PBEsol gives KRb3SeSO6 in P3m1 an enthalpy of formation of -1.7 eV/atom.
MS-B86bl predicts that Cr4NbTi in F-43m, no. 216 has an enthalpy of formation of 0.0 eV/atom.
HSE06 predicts that Al6Ga2Mn in P-62m, no. 189 has an enthalpy of formation of 0.1 eV/atom.
PET-OMat-S (machine-learned potential) gives RhTe2Ti6 in P-62m, no. 189 an enthalpy of formation of -0.5 eV/atom.
TPSS predicts that AuMg2Ni in P4/mmm, no. 123 has an enthalpy of formation of -0.3 eV/atom.
LDA predicts that BeTlAlSe4 in I-4 has an enthalpy of formation of -0.6 eV/atom.
r2SCAN gives Nb4Rh in R-3m an enthalpy of formation of -0.2 eV/atom.
r2SCAN+rVV10 gives Mo6OSn2 in Fm-3m, no. 225 an enthalpy of formation of -0.1 eV/atom.
PBEsol gives Ti2Os3P2 in R3m an enthalpy of formation of -0.5 eV/atom.
PET-MAD-S 1.6 (machine-learned potential) predicts that AuCu3ScSn in R3m, no. 160 has an enthalpy of formation of -0.3 eV/atom.
r2SCAN gives CN2Ta3Ti3 in P3m1, no. 156 an enthalpy of formation of -1.1 eV/atom.
PBEsol gives Na2NiO2 in P-3m1, no. 164 an enthalpy of formation of -0.9 eV/atom.
AM05 predicts that HgIn2Se3Te in Cm, no. 8 has an enthalpy of formation of -0.4 eV/atom.
PBEsol predicts that LaCeY6Ag4 in I4/mmm has an enthalpy of formation of -0.2 eV/atom.
PET-OMAD-S (machine-learned potential) predicts that InNaS2 in I-42d, no. 122 has an enthalpy of formation of -0.9 eV/atom.
PET-OMAD-S (machine-learned potential) predicts that RbNaAuBi in Ama2 has an enthalpy of formation of -0.3 eV/atom.
r2SCAN gives CuFeS in P4/nmm, no. 129 an enthalpy of formation of 0.1 eV/atom.
vdW-DF gives CaGa2Pt2Sr in P-3m1, no. 164 (remark: doubtful: it includes the strain energy of another functional's geometry) an enthalpy of formation of -0.9 eV/atom.
r2SCAN predicts that HfPdPtSc in F-43m, no. 216 has an enthalpy of formation of -1.0 eV/atom.
PBEsol predicts that C2Ge5Sn in Cmm2, no. 35 has an enthalpy of formation of 0.6 eV/atom.
RPA@r2SCAN predicts that Ca3CdO4 in Pmmm, no. 47 has an enthalpy of formation of -2.8 eV/atom.
optB88-vdW predicts that GaIn3N2PSb in Cm, no. 8 (remark: doubtful: it includes the strain energy of another functional's geometry) has an enthalpy of formation of 0.1 eV/atom.
PET-OMAD-S (machine-learned potential) predicts that Li3Te2 in P-3m1, no. 164 has an enthalpy of formation of -0.8 eV/atom.
HSE06 gives Hg3S5SnZn in R3m, no. 160 an enthalpy of formation of -0.3 eV/atom.
r2SCAN gives AgAu2ISe3Te in Cm, no. 8 an enthalpy of formation of 0.0 eV/atom.
r2SCAN gives LiFeO3 in R-3 an enthalpy of formation of -1.6 eV/atom.
HSE06 predicts that Ir2NbTiY in I-4m2, no. 119 (remark: doubtful: it includes the strain energy of another functional's geometry) has an enthalpy of formation of -0.9 eV/atom.
SCAN+rVV10 gives BeCd2Zn2Se5 in Imm2 (remark: doubtful: it includes the strain energy of another functional's geometry) an enthalpy of formation of -0.7 eV/atom.
MACE-MPA-0 (machine-learned potential) predicts that TaVGe in P4/nmm has an enthalpy of formation of -0.4 eV/atom.
PBEsol gives AgIn6Pt in P-6m2, no. 187 an enthalpy of formation of 0.0 eV/atom.
MACE-MPA-0 (machine-learned potential) predicts that AlN4Sc2Y in P4mm, no. 99 has an enthalpy of formation of -1.5 eV/atom.
vdW-DF2 predicts that AlRuTi in I4mm, no. 107 (remark: doubtful: it includes the strain energy of another functional's geometry) has an enthalpy of formation of -0.6 eV/atom.